## 4H-SiC (P63mc), Pd on Si's site, 4H polytype, charge 0, spin 1, on the hexagonal site of Si, about Cs symmetry, nucleus: C with 3 Si at 1.86 to 1.89 Å and 1 Pd at 2.03 Å, 2.03 Å from the atom with the most spin, mean of 2 alike
PBEsol on HSE06 geometries results
remark: the ground state is unsure
isotropic HFCC for ¹³C: 4.25 MHz
axial component b of the carbon-13 hyperfine tensor (A∥ = a + 2b): 4.69 MHz
Voronoi atomic spin population ρ: 0.128 electrons

## diamond (carbon), Re(C), charge 0, spin 1/2, about D2d symmetry, nucleus: C with 4 C at 1.52 to 1.55 Å, 3.93 Å from the atom with the most spin, mean of 4 alike
PBEsol on HSE06 geometries results
isotropic HFCC for ¹³C: 4.66 MHz
axial component b of the carbon-13 hyperfine tensor (A∥ = a + 2b): 0.86 MHz
Voronoi atomic spin population ρ: 0.006 electrons